Simulation summary

C14H4Se12 (P2_1), lattice parameters set to C14H4S12 values by r2SCAN+D3(BJ) -> average electron effective mass 2.18 m_0
Cu3PSSe3 (Cm) by TASK -> average electron effective mass 0.39 m_0
SnSi5C6 (R3), uniaxially strained by -3% along [0001], zero transverse strain by DFT-PBEsol (remark: doubtful) -> average electron effective mass 0.33 m_0
Sn2Li4S5O (Cm) by DFT-HSE06 -> average electron effective mass 0.36 m_0
Li2TeCl6 (P-31c) by vdW-DF3-opt1 -> average electron effective mass 1.37 m_0
double perovskite YbNaCs2Cl6, +2.4% biaxial strain in (001), no Poisson relaxation by TASK -> average electron effective mass 1.77 m_0
C23H11F5Se2S2 (P-1) by PBEsol+D3 -> average electron effective mass 3.49 m_0
SrCF (C2/m), -4.5% biaxial strain in (001), no Poisson relaxation by DFT-HSE06 -> average electron effective mass 0.78 m_0
HgO (P3221), +0.75% biaxial strain in the (10-10) plane by r2SCAN-L -> average electron effective mass 1.78 m_0
CdPbTe2 (R3m) by DFT-PBEsol -> average electron effective mass 0.42 m_0
ordered Al0.75Ga0.25GeSe (R-3m) by DFT (LDA) -> average electron effective mass 0.35 m_0
Bi3AgO6 (P2/m), lattice parameters set to CuBi3O6 values by DFT-PBEsol (remark: doubtful) -> average electron effective mass 1.18 m_0
NiPtZr2Si2 (R3m) by DFT-HSE06 -> average electron effective mass 1.07 m_0
ZnTe (P6_422), under biaxial strain of -3.6% in the (11-20) plane by DFT-PBEsol -> average electron effective mass 0.05 m_0 [experimental value: unstrained ZnTe (phase not stated): electron mass = 0.122 m_e (3.5 K, cyclotron resonance)]
AuNa3Te2 (I4_132), uniaxially strained by +3.6% along [111], zero transverse strain by DFT-r2SCAN -> average electron effective mass 0.27 m_0
C4F6 (R-3m) by rVV10 (remark: doubtful) -> average electron effective mass 6.83 m_0
AuSr2AsO6 (C2/m) by DFT-r2SCAN (remark: doubtful) -> average electron effective mass 3.46 m_0
VCsCl6 (F-43m) by DFT-PBEsol -> average electron effective mass 2.21 m_0
TaSrAsO6 (P312) by BLYP -> average electron effective mass 0.60 m_0
Mo2ZrO8 (C2/m), ε_[001] = +1.6%, uniaxial by r2SCAN+D3(BJ) -> average electron effective mass 1.01 m_0
K4Na2AsBi (P-6m2) by DFT-r2SCAN -> average electron effective mass 0.11 m_0
Al6N5P (R3) by WC -> average electron effective mass 0.27 m_0
Tl2CaSe2O8 (R-3m) by DFT (LDA) -> average electron effective mass 1.24 m_0
C52H46O4 (P-1) by r2SCAN+rVV10 (remark: doubtful: the cell isn't fully relaxed) -> average electron effective mass 8.55 m_0